When ordered MgS0.5Te0.5 (P4/mmm) (at 2 GPa) is calculated with DFT (r2SCAN) (remark: doubtful), the hole mass (harmonic mean over directions) is 0.394 m_e.
We ran DFT (PBEsol) on KAgCl2 (Cm) (remark: doubtful) and found that its hole mass (harmonic mean over directions) is 1.332 m_e.